* O vacancy with added N near the amorphous SiO2/amorphous InGaZnO4 interface (model 2), 1.7 Å into the amorphous SiO2 from interface 1: DFT (r2SCAN) (remark: one site in one model; includes a wider rearrangement of the stack; not checked against measurements) passivation reaction energy at the midgap Fermi level of amorphous InGaZnO4, chemical potential set by N2 molecules (negative if exothermic) 0.37 eV, reaction energy of passivation by NH3 with release of 3/2 H2, Fermi level at midgap of amorphous InGaZnO4 (negative = exothermic) 1.36 eV
* the gas-phase dissociative ionization e⁻ + SiF(OMe)3 → SiF(OMe)2 + OCH3⁺ (rearranged) + 2 e⁻: ωB97M-V//ωB97X-D3(BJ) (remark: not checked against measurements) thermochemical threshold Eth(0 K) 12.53 eV